Calculated properties

- bare (110)-oriented molybdenum surface, surface Mo atom (bonded to 10 Mo, and to 2 C and Mg of the adsorbate; 0.1 Å above the adsorbate-free surface's top heavy atom; one of 2 alike) beside intact adsorbed MgCp2, surface concentration Γ = 0.89 nm⁻²: RPBE ΔSCF on r2SCAN+rVV10 geometries (remark: its lab check passed, but had no case like this; partly dissociated, with a bond stretched by over 18%) core-level Mo 3d5/2 binding energy (from the Fermi level, calibrated to one measured line) 227.79 eV, core-level Mo 3d5/2 binding-energy shift (relative to the substrate's own line) -0.10 eV
- unfunctionalized TiN(100), ordered monolayer of the thiol C11H25NS (R-SH → RS* + ½ H2, R = 11-aminoundecyl): BEEF-vdW on rev-vdW-DF2 geometries (remark: not checked against measurements; a small difference, which magnifies errors) reaction energy per added molecule (on going from 3.20 to 3.74 per nm², negative if favourable) 0.4 eV, reaction energy per added molecule (on going from 3.74 to 4.48 per nm², negative if favourable) -3.6 eV
- amorphous InGaZnO4 with 6.9 × 10¹⁴ OH groups/cm², reaction O-H* + ZrCl4 → O-ZrCl3* + HCl (first ligand exchange), cell area 1.16 nm²: rev-vdW-DF2//r2SCAN+rVV10 (remark: not checked against measurements; one patch of a glass that a learned potential made; other bonds change too) reaction energy (from the separated reactants to the separated products) -1.11 eV, reaction energy (from the separated reactants to the adsorbed products, before desorption) -1.42 eV, desorption energy of the gaseous product 0.31 eV
- the aqueous conversion of [Y(C2HO4)(H2O)6]²⁺ (square antiprismatic, singlet, ligand bound by 2 carboxyl O, protonated at carboxyl O) to [Y(C2HO4)(H2O)7]²⁺ (dodecahedral, singlet, ligand bound by 1 carboxyl O, protonated at carboxyl O), balanced by liquid water; ligand, in any protonation state: oxalate: ωB97M-V/SMD//B3LYP-D4 with no outer waters (remark: not checked against measurements) standard Gibbs energy change at 25 °C 20.7 kJ/mol
- (100)-(2×1) Si0.5Ge0.5 with one Cl on each dimer atom, etch step Cl2(g) → Cl (held as an anion, near the surface but with no covalent bond to it) + Cl (on the site's own Ge and its neighbour Si), with the surface's Ge-Si (the named bond) parted (the first reaction of Cl2 near the Ge-Si dimer bond of (*Si)2(*SiCl)GeCl), near the site: one Si atom starts bonded to Cl at 2.04, Ge at 2.38, Ge at 2.39, Ge at 2.46 Å, 1.22 nm² cell: RPBE//r2SCAN+rVV10 (remark: r2SCAN+rVV10 missed its lab check on barriers; another bond may react more easily; one random arrangement of the alloy) activation barrier (from the adsorbed state) 1.01 eV, transition-state energy (relative to the separated reactants) 1.13 eV, reverse barrier 0.40 eV, overall barrier (largest rise from any state to a later one) 1.13 eV
- bare monoclinic HfO2(001), Cl atom (bonded to 2 Hf of the surface; Cl-surface Hf 2.51 to 2.79 Å) of reacted Si2Cl6 (split into Cl4Si2 (on O) and 2 × Cl (on Hf)), coverage 0.95 per nm²: PBEsol ΔSCF on r2SCAN+rVV10 geometries (remark: its lab check passed, but had no case like this; the surface is metastable, as it has a lower form; other products may be lower) core-level Cl 2p3/2 binding energy (from the vacuum level of the adsorbate-free surface, calibrated to one measured line) 204.87 eV
- the gas-phase dissociative electron attachment e⁻ + Ti(allyl)Cl3 → Ti(allyl)Cl2 + Cl⁻: CCSD(T)//ωB97X-D3(BJ) (remark: not checked against measurements; some of this molecule's thresholds have a large triples correction) thermochemical threshold energy at 0 K 0.09 eV
- amorphous indium gallium zinc oxide with an atomic ratio of In:Ga:Zn = 1:3:2, Zn atom (bonded to 4 O; 3.00 Å from the defect) at interstitial H (charge -1; as a hydroxyl; nearest metals Ga at 2.3 Å, Zn at 2.5 Å, Zn at 3.0 Å, In at 3.2 Å and Zn at 3.4 Å): r2SCAN meta-GGA (remark: such values missed their lab check; a learned potential made the glass; metals trap two of the electrons, and in HSE06 such forms are almost never as stable as charge +1) quadrupole coupling C_Q of ⁶⁷Zn 21.1 MHz, field-gradient asymmetry η 0.64
- bare (0001)-oriented ruthenium surface, surface Ru atom (bonded to H and 9 Ru, and to 2 C of the adsorbate; 0.1 Å above the adsorbate-free surface's top heavy atom) beside intact adsorbed Ru(acac)3, surface concentration Γ = 0.63 nm⁻²: RPBE ΔSCF on r2SCAN+rVV10 geometries (remark: its lab check passed, but had no case like this; partly dissociated, with a bond stretched by over 18%) core-level Ru 3d5/2 binding energy (from the Fermi level, calibrated to one measured line) 279.71 eV, core-level Ru 3d5/2 binding-energy shift (relative to the substrate's own line) -0.29 eV
- Mo at the Rh(111)/TaN(0001) coincidence interface with N-terminated WC-type TaN, area per solute 1.00 nm², supercell with 16:13 surface cells, rotation angle 13.9°, in-plane strains in TaN of 1.5% and 1.5%: GGA-PBEsol (remark: the same calculation in r2SCAN missed its lab check; an idealized interface, with no sites tried inside the TaN; the fracture surfaces are metastable) Rice-Wang change in the work of separation per solute atom (negative if embrittling) (solute on the TaN fracture surface) 0.52 eV
- alpha-AlF3 (01-12), 6-fold coordinated site, reaction Al(HCOO)2* + F* + HCOOH(g) → Al(HCOO)3* + HF(g) at a top Al atom (originally bonded to 6 F), 1.92 nm² supercell: r2SCAN+rVV10 (remark: not checked against measurements; a state may be metastable) reaction energy of the ligand's uptake 0.19 eV
- trinickel aluminide in #221, randomly distributed Ni vacancies, 5.8 per 100 lattice sites, i.e. 8% of the Ni sublattice, ferromagnetic initialization, static lattice, directionally averaged, two-current model: PBEsol + Kubo-Greenwood (remark: spin mixing could raise it; spin-orbit coupling, which is left out, would probably raise it; any ferromagnetism of this host is weak, and may not be real) residual resistivity 38.7 μΩ cm, residual resistivity per defect concentration 6.7 μΩ cm per % of sites
- unsupported 8-cation-layer Hf0.5Zr0.5O2 (110) slab cleaved from the monoclinic P21/c phase, Hf and Zr on alternating planes, each surface covered with 3 HCl per 38 Å² cell: r2SCAN+rVV10 (remark: not checked against measurements; sensitive to the arrangement of H) mean bond length of Cl bound to 1 cation (at the face with the higher vacuum level) 2.50 Å, mean Bader charge of Cl bound to 1 cation (at the face with the higher vacuum level) -0.66 e, mean bond length of Cl bound to 2 cations (at the face with the higher vacuum level) 2.56 Å, mean Bader charge of Cl bound to 2 cations (at the face with the higher vacuum level) -0.67 e, mean bond length of O bound to 3 cations (at the face with the higher vacuum level) 2.08 Å, mean Bader charge of O bound to 3 cations (at the face with the higher vacuum level) -1.29 e
- Co(acac)2 + OH → Co(CH3C(O)CHC(CH2)O)(acac) + H2O in the gas phase, acac: acetylacetonate: transition-state theory with Eckart tunneling on PW6B95-D3(BJ)//ωB97X-D3(BJ) (remark: not checked against measurements) log10 of the rate constant in cm³ molecule⁻¹ s⁻¹ (100 °C, high-pressure limit) -11.4, log10 of the rate constant in cm³ molecule⁻¹ s⁻¹ (200 °C, high-pressure limit) -11.7, log10 of the rate constant in cm³ molecule⁻¹ s⁻¹ (300 °C, high-pressure limit) -11.8, log10 of the rate constant in cm³ molecule⁻¹ s⁻¹ (400 °C, high-pressure limit) -11.9
- free-standing SnO monolayer with an O adatom: r2SCAN+rVV10 (remark: the adatom has sunk in, nearly as a split interstitial; such values missed their lab check) transition level above valence band (+2/0) 0.17 eV, transition level below conduction band (+2/0) 3.25 eV, transition level relative to the vacuum level (+2/0) -5.69 eV
- Hf adatom at a close-packed Cu(100) step: transition-state theory on r2SCAN+rVV10 (remark: this method missed its lab check on barriers; the adatom is metastable, as it's lower once it enters or rearranges the surface) rate per path of hopping along the step's foot (25 °C) 2.6e+06 s⁻¹, rate per path of hopping along the step's foot (100 °C) 3.9e+07 s⁻¹, rate per path of hopping along the step's foot (250 °C) 8.7e+08 s⁻¹, rate per path of hopping along the step's foot (400 °C) 4.8e+09 s⁻¹
- diffusive transport of fluorine along the Σ3[1-10](112) symmetric tilt GB in iridium (fcc): r2SCAN meta-GGA (remark: this method missed its lab check) energy of the substitutional F above the most stable state of F there 0.00 eV, energy of the pair of substitutional F and a vacancy on Ir sites above the most stable state of F there 1.16 eV, energy of the interstitial F above the most stable state of F there 1.18 eV
- the transition state of the gas-phase ligand exchange WBr5 + TiCl4 → WBr4Cl + TiBrCl3, doublet path, step 1 of 2: ωB97X-D3(BJ) W-Br distance (bond that the reaction breaks) 2.44 Å, W-Br Mayer bond order (bond that the reaction breaks) 1.05, Ti-Cl distance (bond that the reaction breaks) 2.19 Å, Ti-Cl Mayer bond order (bond that the reaction breaks) 1.03, W-Cl distance (bond that the reaction forms) 3.12 Å, W-Cl Mayer bond order (bond that the reaction forms) 0.23
- a-HfO2/a-InGa3Zn2O8 stack, Ga atom (bonded to 3 O at 1.83 to 1.84 Å and 1 N at 1.87 Å; bonded to the added N; 6.8 Å into the amorphous InGa3Zn2O8 from the interface) at N on O's site with added H (charge 0; 4.9 Å into the amorphous InGa3Zn2O8 from the interface) in a stack: HSE06 hybrid DFT (remark: one small model of the interface; includes a wider rearrangement of the stack) intrinsic-atomic-orbital (IAO) charge of Ga (ground state) 0.96 e
- amorphous indium gallium zinc oxide with an atomic ratio of In:Ga:Zn = 4:1:1, Ga atom (bonded to 4 O; 2.85 Å from the defect) at interstitial H (charge +1; as a hydroxyl; nearest metals In at 2.4 Å, In at 2.6 Å, In at 2.7 Å, Ga at 2.8 Å and Ga at 2.8 Å): HSE06 on r2SCAN geometries (remark: such values missed their lab check; a learned potential made the glass; includes a lasting rearrangement of the glass) quadrupole coupling C_Q of ⁷¹Ga 17.6 MHz
- IrAl in Pm-3m, Zr on Al's site: r2SCAN meta-GGA (remark: a structure wasn't relaxed in its final electronic state) Bader charge of Zr 1.78 e, magnetic moment of Zr 0 μB, relaxation volume 10.5 Å³, shortest Zr-Ir distance 2.66 Å, shortest Zr-Al distance 3.02 Å
- V2AlC in P63/mmc, Hf on V's site: optB86b-vdW on r2SCAN geometries (remark: not checked against measurements) solution energy (against bulk Hf and bulk V) 0.31 eV
- wurtzite GaN in P63mc, Mn on Ga's site next to Sc on Ga's site, charge 0, spin 2, about Cs symmetry, nucleus: Ga with 4 N at 1.94 to 1.96 Å, 3.12 Å from the atom with the most spin, mean of 2 alike: DD-PBE0 on HSE06 geometries quadrupole coupling eQVzz/h of ⁶⁹Ga 5.63 MHz, net spin on the atom (in its Voronoi cell) 0.004 electrons
- (3-dimethylaminopropyl)dimethylindium adsorbed on hydroxylated bixbyite In2O3(111), with 3.4 bridging OH per nm², coverage 0.56 per nm², intact: RPBE-D3//r2SCAN+rVV10 (remark: not checked against measurements; partly dissociated, with a bond stretched by over 18%; electrons probably enter the slab's conduction band, so it's sensitive to the cell and method; a bond of the surface opens) adsorption energy (negative if bound) -1.26 eV
- SiOCH3 on Si-terminated ZrSi2(021) (cell axes c < a < b): RPBE//rev-vdW-DF2 (remark: the same calculation in rev-vdW-DF2 missed its lab check) formation energy (against CH4(g), H2O(g), SiH4(g) and H2(g)) 0.15 eV
- gas-phase dissociation LaCl3(PMe3) → LaCl3 + PMe3: PBE0-D3(BJ)//ωB97X-D3(BJ) (remark: not checked against measurements) bond dissociation energy at 0 K 1.33 eV
- [MoO(C3H2O4)(H2O)3] in water, distorted octahedral, singlet, ligand bound by 2 carboxyl O; ligand, in any protonation state: malonate: ωB97M-V/SMD//B3LYP-D4 with no outer waters Wiberg bond order from Mo to the ligand's carboxyl O 0.46, Wiberg bond order from Mo to oxo 1.99, lowest Wiberg bond order from Mo to water 0.17, highest Wiberg bond order from Mo to water 0.33
- ditantalum carbide in #164, vacancy-mediated migration of gallium, Ta-site substitutional–vacancy pair, vacancy also on the Ta site: optB86b-vdW on r2SCAN geometries (remark: the same calculation in r2SCAN missed its lab check) activation energy of diffusion at a fixed vacancy concentration 2.72 eV
- LaF3(0001) facet, ligand transfer F* + AlCl3 → Cl* + AlFCl2, which hands Cl to a top La atom (originally bonded to 9 F), 1.33 nm² supercell: r2SCAN+rVV10 Cl-La distance at the transition state (a bond that the reaction forms) 2.86 Å, Al-F distance at the transition state (a bond that the reaction forms) 1.75 Å, Al-Cl distance at the transition state (a bond that the reaction breaks) 2.80 Å, lower bound on the transition state's imaginary frequency 100 cm-1
- F⁻ formation from gaseous WF4Cl2 by electron-induced ion-pair dissociation, leaving WF3Cl2⁺: CCSD(T)//ωB97X-D3(BJ) (remark: not checked against measurements; some of this molecule's thresholds have a large triples correction) thermochemical threshold energy at 0 K 9.79 eV
- O-vacancy defect in an a-In-Zn-O film composition of In:Zn = 1:2 (atomic), simulation cell of 156 atoms, sample ID 7, Fermi level at the conduction band bottom, energies vs. ½O2: HSE06 (relaxed in HSE06) (remark: a learned potential made the glass; not checked against measurements) formation energy at the most stable site (charge 0) 2.54 eV
- first intermediate in the aqueous cleavage of the Ge-Ge bond of Ge(GeH3)(OH)F-GeH3 (a cluster model of germanium) by HF, 3 further explicit waters, etchant at 1 mol/L, associative path; at this point: adduct: ωB97M-V/SMD//B3LYP-D4 Ge-Ge Wiberg bond order (bond to the leaving group) 0.93, intrinsic atomic orbital charge on the central Ge 0.99 e, intrinsic atomic orbital charge on the leaving Ge 0.25 e